Task: estimate the PBE0 result for a defect pair of a C-for-O substitution and an Y-for-Zr substitution in monoclinic ZrO₂ (P2₁/c) (remark: the host may rearrange around C_O(+4)).
Answer: pair binding energy ((C(O)–Y(Zr))⁺³ from C(O)⁺⁴ + Y(Zr)⁻¹, energy released on pairing) 1.31 eV